Computed values

| formula | symmetry | theory | remark | ω_max(Γ) [cm^-1] |
|---|---|---|---|---|
| Ti4GePN2 | P-6m2 | DFT-HSE06 | without LO-TO splitting | 578 |